{"compound": "orthorhombic TaNiP", "space_group": "Pnma, orthorhombic", "method": "r²SCAN", "vibrational free energy (50 K) [meV/atom]": 42, "vibrational free energy (100 K) [meV/atom]": 40, "vibrational free energy (200 K) [meV/atom]": 26, "vibrational free energy (298 K) [meV/atom]": 2, "vibrational free energy (600 K) [meV/atom]": -112, "vibrational free energy (1000 K) [meV/atom]": -321}
{"compound": "InGaS3", "space_group": "Cmc21", "method": "r2SCAN and r2SCAN+rVV10", "refractive indices for light polarised (along a)": 2.517, "refractive indices for light polarised (along b)": 2.246, "refractive indices for light polarised (along c)": 2.541}
{"compound": "melilite-type Sr2ZnGe2OS6", "system": "electrons in the conduction band", "method": "HSE06 + spin-orbit coupling", "Seebeck coefficient at 600 K (doping 1e+18 per cm³) [μV/K]": -441, "Seebeck coefficient at 600 K (doping 1e+19 per cm³) [μV/K]": -252, "Seebeck coefficient at 600 K (doping 1e+20 per cm³) [μV/K]": -121}
{"compound": "trigonal SnB2O3F2", "space_group": "P31m, trigonal", "method": "r²SCAN", "strongest infrared line [cm-1]": 891, "strongest infrared line's intensity [km/mol]": 2401, "total infrared intensity [km/mol]": 6807, "highest polar longitudinal frequency [cm-1]": 1203}
{"compound": "triclinic BiGeF5", "space_group": "P1, triclinic", "method": "r²SCAN", "remark": "signs depend on the cell's orientation", "piezoelectric stress coefficient (e31) [C/m²]": 0.04, "piezoelectric stress coefficient (e32) [C/m²]": 0.43, "piezoelectric stress coefficient (e33) [C/m²]": 0.80, "piezoelectric stress coefficient (e34) [C/m²]": -0.09, "piezoelectric stress coefficient (e35) [C/m²]": -0.38, "piezoelectric stress coefficient (e36) [C/m²]": -0.21}
{"compound": "monoclinic Zn2NiSeO6", "space_group": "C2/c, monoclinic", "method": "r2SCAN+U and HSE06", "electronic permittivity": 3.99, "ionic permittivity": 7.21, "refractive index": 2.00, "birefringence": 0.083, "reflectance below the gap": 0.111, "electronic polarisability [Å³ per formula unit]": 12.5}
{"compound": "MnPS3", "space_group": "R-3", "system": "at 600 K", "method": "r2SCAN+rVV10", "lattice thermal conductivity within one 100 nm grain (a) [W/(m K)]": 2.4, "lattice thermal conductivity within one 100 nm grain (b) [W/(m K)]": 2.4, "lattice thermal conductivity within one 100 nm grain (c) [W/(m K)]": 0.55}
{"compound": "trigonal LaAgZnAs2", "space_group": "P3m1, trigonal", "method": "r2SCAN + spin-orbit coupling", "remark": "The undoped crystal's own electrons and holes change the coefficient by 10 μV/K or more up to 10¹⁸ per cm³ at 600 K and up to 10¹⁹ at 900 K, and the second set's often at heavier doping and lower temperature too. Those values hang on the gap, and on giving electrons and holes the same relaxation time. r2SCAN usually makes a gap too narrow. HSE06 gives these bands a gap of 0.71 eV", "undoped Seebeck coefficient with scattering by density of states (300 K) [μV/K]": -3, "undoped Seebeck coefficient with scattering by density of states (600 K) [μV/K]": 138, "undoped Seebeck coefficient with scattering by density of states (900 K) [μV/K]": 160}
{"compound": "ilmenite AgSbO3", "space_group": "R-3", "method": "r2SCAN + spin-orbit coupling", "remark": "The undoped crystal's own electrons and holes change the coefficient by 10 μV/K or more up to 10¹⁹ per cm³ at 600 K and up to 10²⁰ at 900 K, and the second set's often at heavier doping and lower temperature too. Those values, of which some even have their sign reversed, hang on the gap, and on giving electrons and holes the same relaxation time. r2SCAN usually makes a gap too narrow. HSE06 gives these bands a gap of 1.79 eV", "undoped Seebeck coefficient with scattering by density of states (600 K) [μV/K]": -456, "undoped Seebeck coefficient with scattering by density of states (900 K) [μV/K]": -288}
{"compound": "Al2SiTe", "space_group": "I-42d", "method": "HSE06 + spin-orbit coupling", "undoped carriers of each sign (900 K) [per cm³]": 9.8e+15}
{"compound": "cubic Mg3NiO4", "space_group": "Pm-3m, cubic", "method": "PBEsol+U", "strongest infrared line [cm-1]": 407, "strongest infrared line's intensity [km/mol]": 2898, "total infrared intensity [km/mol]": 4665, "highest polar longitudinal frequency [cm-1]": 655}
{"compound": "tetragonal SrCuSF", "space_group": "P4/nmm, tetragonal", "method": "r²SCAN", "highest phonon frequency [cm-1]": 400, "highest longitudinal phonon frequency at gamma [cm-1]": 400, "mean phonon frequency [cm-1]": 179, "Debye temperature of the mean phonon frequency [K]": 344, "widest phonon gap [cm-1]": 0, "zero point energy [meV/atom]": 33.3}